Computed values

compound & symmetry & case & functional & high-frequency dielectric constant ε$_{∞}$ used in the AMSET calculation \\
\hline
Cu$_{2}$MgSnS$_{4}$ (copper magnesium tin sulfide) & Pmn2$_{1}$, #31 & temperature: 300, bands: hse06, carriers: holes, doping: 19 & perturbation theory (r²SCAN) & 7.6 \\
CdMg$_{3}$S$_{4}$ & P$\bar{4}$3m, #215 & - & perturbation theory (r²SCAN) & 4.1 \\